Computed values

When Cu at the Pb position ($\mathrm{Cu_{Pb}}$) in tetragonal PbTiO$_3$ is calculated with r2SCAN with HSE06 band edges (remark: this method missed its lab check), the highest stable charge is 1 e and the lowest stable charge is -1 e.
We ran RPBE on Cl at the Ni position ($\mathrm{Cl_{Ni}}$) in Ni$_5$Al$_3$ [Cmmm] (4e Ni sublattice, a axis shorter than b axis) (remark: not checked against measurements) and found that its formation energy relative to that of Cl's most stable site (extreme Ni-rich limit, where a native defect costs no energy) is 0.53 eV, its formation energy relative to that of Cl's most stable site (extreme Al-rich limit, where a native defect costs no energy) is 0.00 eV and its formation energy relative to that of Cl's most stable site (chemical potentials midway between their two extremes) is 0.10 eV.
When the reaction TiSi2(s) + SiH3N(CH3)2(g) → 2 SiC(s) + TiN(s) + Si(s) + 9/2 H2(g) is calculated with RPBE//rev-vdW-DF2 (remark: not checked against measurements), the electronic reaction energy is -0.94 eV, the reaction free energy with each gas at 1 bar (200 °C) is -3.23 eV, the reaction free energy with each gas at 1 bar (300 °C) is -3.56 eV and the reaction free energy with each gas at 1 bar (400 °C) is -3.90 eV.
When the Al vacancy on Al/Ni-terminated CsCl-type NiAl(211) (ideal cut) is calculated with RPBE + transition-state theory with r2SCAN vibrations (remark: the same calculation in r2SCAN missed its lab check on pure metals' adatoms), the log10 of the defect's own diffusion coefficient in cm²/s at 300 °C (along [01-1]) is -12.3, the log10 of the surface mass-transport diffusivity δD in cm³/s at 100 °C (along [01-1], stoichiometric crystal) is -33.2, the log10 of the surface mass-transport diffusivity δD in cm³/s at 300 °C (along [01-1], stoichiometric crystal) is -25.0 and the log10 of the surface mass-transport diffusivity δD in cm³/s at 400 °C (along [01-1], stoichiometric crystal) is -22.7.